| compound | space group | case | theory | result |
|---|---|---|---|---|
| tetragonal F6 Ni1 Pd1 Rb2 | #139 | - | HSE | theoretical least direct gap 3.37 eV; density 4.64 g/cm³ |
| rhombohedral Mo1 O6 Sr3 | #148 | - | r²SCAN | density 4.74 g/cm³; energy above competing phases 27 meV/atom; cohesive energy 5.65 eV/atom |
| double perovskite Ba2YTaO6 | #225 | compare: mixture | GGA-PBE | volume in PBE 15.41 Å³ per atom; formation energy in PBE -3.172 eV per atom |
| tetragonal Cl6 Cs2 Mn1 Na1 | #139 | - | r2SCAN+U | energy of formation -1.89 eV per atom |
| triclinic I1 Na2 O7 V1 | #2 | - | r2SCAN+U | density 4.09 g/cm³ |
| cubic perovskite AgNiF3 | - | - | r2SCAN+rVV10 | energy of formation -1.82 eV per atom |
| tetragonal Fe1 Li1 Ni2 O4 | #139 | - | r2SCAN+U | density 5.65 g/cm³; energy above competing phases 7 meV/atom |
| rhombohedral Rb1 S2 Sc1 | #166 | - | G0W0 with the Bethe-Salpeter equation (from r2SCAN) | energy of the lowest direct exciton by G0W0 and the Bethe-Salpeter equation 3.93 eV; theoretical binding energy of the exciton that the optical gap counts 0.45 eV |